Relaxed structures from a DFT study of Mo substituting for Al at the Σ5 (310)[001] symmetric tilt grain boundary in θ-CuAl2

They can include metastable forms and reference structures, such as a clean host or a free molecule. Learned potentials proposed many of the starting structures, and made any amorphous part.

A bicrystal and its third vector (Al111Cu56Mo), relaxed in r2SCAN:
168
Lattice="9.5995 0 0 -2.3999 9.4891 0 -0.0001 -0.0001 26.7117" pbc="T T T"
Cu 1.181 1.053 0.001
Cu 3.589 1.06 0.001
Cu 5.98 1.064 0.001
Cu 8.388 1.06 0.001
Al -0.022 3.393 0.001
Al 4.792 3.397 0.001
Al 2.387 5.182 0.001
Al 7.182 5.266 0.001
Al 0.011 6.382 0.001
Al 4.762 6.389 0.001
Al 2.385 8.31 0.001
Al 7.177 8.302 0.001
Al -0.013 8.8 1.514
Al 4.78 8.809 1.517
Al 2.385 2.552 1.643
Al 7.186 2.552 1.648
Cu -1.189 4.743 1.983
Cu 1.156 4.744 1.993
Cu 3.612 4.745 1.993
Cu 5.96 4.741 1.985
Al -0.016 0.728 2.251
Al 4.784 0.726 2.25
Al 2.382 6.945 2.261
Al 7.182 6.944 2.278
Al -0.017 3.114 3.518
Al 4.783 3.116 3.514
Al -0.015 6.293 3.629
Al 4.783 6.296 3.624
Cu -1.212 8.554 3.791
Cu 1.179 8.555 3.791
Cu 3.585 8.551 3.789
Cu 5.979 8.557 3.788
Al 2.382 1.297 4.076
Al 7.182 1.293 4.08
Al 2.386 4.501 4.221
Al 7.183 4.495 4.214
Al 2.382 6.933 5.393
Al 7.182 6.925 5.383
Al -0.018 0.588 5.469
Al 4.783 0.589 5.464
Cu 1.186 2.825 5.732
Cu 3.582 2.825 5.731
Cu 5.984 2.827 5.728
Cu 8.38 2.827 5.733
Al -0.014 5.068 6.015
Al 4.784 5.074 6.009
Al 4.786 8.283 6.048
Al -0.018 8.275 6.058
Al 2.378 1.178 7.281
Al 7.189 1.18 7.282
Al 2.384 4.402 7.348
Al 7.179 4.407 7.344
Cu -1.215 6.645 7.628
Cu 1.185 6.643 7.642
Cu 3.585 6.654 7.634
Cu 5.984 6.657 7.622
Al 2.379 8.882 7.871
Al 7.192 8.886 7.889
Al -0.014 2.526 7.968
Al 4.786 2.54 7.968
Al -0.013 4.957 9.147
Al 4.785 4.975 9.14
Al -0.007 8.164 9.292
Al 4.778 8.195 9.258
Cu 3.575 0.903 9.522
Cu 5.992 0.917 9.521
Cu 1.195 0.895 9.574
Cu 8.378 0.912 9.576
Al 2.403 3.159 9.712
Al 7.165 3.176 9.709
Al 7.194 6.342 9.847
Al 2.377 6.383 9.881
Al -0.01 2.486 11.068
Al 4.788 2.503 11.069
Al 7.187 8.721 11.108
Al 2.378 8.808 11.141
Cu 3.564 4.73 11.345
Cu 1.217 4.661 11.379
Cu 6.006 4.74 11.356
Cu 8.352 4.663 11.386
Al -0.024 6.843 11.721
Al 4.787 6.898 11.682
Al 7.137 0.597 11.849
Al 2.428 0.609 11.852
Al -0.015 1.095 13.357
Mo 4.781 1.262 13.357
Al 2.45 3.008 13.355
Al 7.113 3.009 13.356
Al -0.015 4.091 13.357
Al 4.78 4.128 13.357
Al 2.406 5.985 13.357
Al 7.165 6.007 13.357
Cu 1.18 8.305 13.357
Cu 3.578 8.297 13.357
Cu -1.221 8.356 13.357
Cu 5.989 8.35 13.357
Al 2.427 0.609 14.861
Al 7.137 0.596 14.865
Al -0.024 6.843 14.992
Al 4.787 6.898 15.031
Cu 1.217 4.66 15.334
Cu 8.352 4.663 15.327
Cu 3.564 4.729 15.368
Cu 6.006 4.739 15.357
Al -0.01 2.486 15.646
Al 4.788 2.503 15.645
Al 7.186 8.721 15.605
Al 2.378 8.808 15.572
Al 2.377 6.383 16.833
Al 7.194 6.342 16.867
Al 2.403 3.159 17.001
Al 7.165 3.176 17.005
Cu 1.195 0.895 17.139
Cu 8.378 0.912 17.138
Cu 3.575 0.903 17.191
Cu 5.992 0.917 17.193
Al -0.007 8.164 17.422
Al 4.778 8.195 17.455
Al -0.013 4.957 17.567
Al 4.785 4.975 17.573
Al -0.014 2.526 18.746
Al 4.786 2.54 18.746
Al 2.379 8.882 18.842
Al 7.192 8.886 18.824
Cu -1.215 6.644 19.085
Cu 1.185 6.642 19.071
Cu 3.585 6.653 19.079
Cu 5.984 6.657 19.092
Al 2.378 1.177 19.432
Al 7.188 1.18 19.432
Al 2.385 4.402 19.365
Al 7.179 4.407 19.37
Al -0.013 5.067 20.698
Al 4.784 5.074 20.704
Al -0.018 8.275 20.656
Al 4.786 8.283 20.666
Cu 1.186 2.825 20.981
Cu 3.582 2.825 20.983
Cu 5.984 2.827 20.985
Cu 8.38 2.827 20.981
Al -0.018 0.587 21.245
Al 4.783 0.589 21.249
Al 2.382 6.933 21.32
Al 7.182 6.925 21.331
Al 2.386 4.501 22.492
Al 7.183 4.495 22.499
Al 2.382 1.297 22.637
Al 7.182 1.293 22.634
Cu -1.212 8.553 22.923
Cu 1.179 8.554 22.922
Cu 3.585 8.551 22.925
Cu 5.979 8.556 22.926
Al -0.015 6.293 23.085
Al 4.783 6.295 23.09
Al -0.017 3.114 23.196
Al 4.783 3.115 23.2
Al 7.181 6.944 24.435
Al -0.016 0.727 24.462
Al 4.784 0.725 24.463
Al 2.382 6.945 24.453
Cu -1.189 4.743 24.73
Cu 1.156 4.743 24.721
Cu 3.612 4.745 24.721
Cu 5.96 4.741 24.728
Al 2.385 2.552 25.07
Al 7.185 2.552 25.066
Al -0.013 8.8 25.199
Al 4.78 8.809 25.197

A bicrystal and its third vector (Al55Cu28Mo), relaxed in r2SCAN:
84
Lattice="4.7997 0 0 2.3999 9.4891 0.0001 -0.0001 0.0005 26.6649" pbc="T T T"
Cu 1.19 1.071 0.002
Cu 3.6 1.071 0.002
Al 4.795 3.409 0.001
Al 2.395 5.233 0.002
Al 4.795 6.398 0.001
Al 2.395 8.317 0.002
Al 4.795 8.814 1.511
Al 2.395 2.566 1.641
Cu 3.622 4.757 1.99
Cu 5.968 4.757 1.99
Al 4.795 0.746 2.251
Al 2.395 6.96 2.271
Al 4.795 3.132 3.517
Al 4.795 6.313 3.622
Cu 3.597 8.573 3.787
Cu 5.992 8.573 3.787
Al 2.395 1.313 4.073
Al 2.395 4.521 4.216
Al 2.395 6.949 5.388
Al 4.795 0.612 5.463
Cu 1.198 2.851 5.729
Cu 3.592 2.851 5.729
Al 4.795 5.099 6.014
Al 4.795 8.294 6.045
Al 2.395 1.189 7.26
Al 2.395 4.437 7.334
Cu 3.593 6.677 7.64
Cu 5.997 6.677 7.64
Al 2.395 8.903 7.881
Al 4.795 2.553 7.965
Al 4.795 4.991 9.14
Al 4.795 8.211 9.276
Cu 1.209 0.925 9.526
Cu 3.581 0.925 9.526
Al 2.395 3.173 9.681
Al 2.395 6.413 9.894
Al 4.795 2.478 11.06
Al 2.395 8.834 11.141
Cu 1.222 4.684 11.34
Cu 3.568 4.684 11.34
Al 4.795 6.826 11.684
Al 2.395 0.575 11.891
Mo 4.795 1.205 13.333
Al 2.395 2.918 13.327
Al 4.795 4.009 13.335
Al 2.395 5.923 13.335
Cu 3.59 8.244 13.334
Cu 5.999 8.244 13.334
Al 2.395 0.579 14.776
Al 4.795 6.826 14.985
Cu 1.222 4.684 15.329
Cu 3.568 4.684 15.329
Al 2.395 8.836 15.526
Al 4.795 2.478 15.606
Al 2.395 6.414 16.774
Al 2.395 3.174 16.988
Cu 1.209 0.925 17.142
Cu 3.581 0.926 17.142
Al 4.795 8.212 17.392
Al 4.795 4.993 17.529
Al 4.795 2.554 18.703
Al 2.395 8.904 18.788
Cu 3.593 6.678 19.029
Cu 5.997 6.678 19.029
Al 2.395 4.439 19.334
Al 2.395 1.191 19.408
Al 4.795 8.295 20.623
Al 4.795 5.101 20.654
Cu 1.198 2.852 20.939
Cu 3.592 2.852 20.939
Al 4.795 0.613 21.206
Al 2.395 6.95 21.28
Al 2.395 4.523 22.453
Al 2.395 1.314 22.595
Cu 3.598 8.574 22.882
Cu 5.992 8.574 22.882
Al 4.795 6.315 23.046
Al 4.795 3.134 23.151
Al 4.795 0.747 24.418
Al 2.395 6.962 24.398
Cu 3.621 4.759 24.678
Cu 5.968 4.759 24.678
Al 2.394 2.567 25.027
Al 4.795 8.816 25.157
